Calculated properties

We ran r2SCAN on HgPbSn2Te4 in P2/m and found that its volume is 31.9 Å³ per atom.